DFT results

1. In₃GaTe₂Se₂ (space group P3m1), -4.5% uniaxial strain along [1-100], other dimensions held: PBE+D3(BJ) (remark: without LO-TO splitting) highest zone-center phonon 254 cm⁻¹
2. HfTiPt₂S₈ (space group C2/m): PET-MAD-S 1.6 (machine-learned potential) (remark: without LO-TO splitting) highest zone-center phonon 343 cm⁻¹
3. Ti₂NbCN₂ (space group P3m1): SevenNet-l3i5 (machine-learned potential) (remark: without LO-TO splitting) highest zone-center phonon 587 cm⁻¹
4. GeSiO₄ (space group C222₁): MACE-MPA-0 (machine-learned potential) (remark: without LO-TO splitting) highest zone-center phonon 1064 cm⁻¹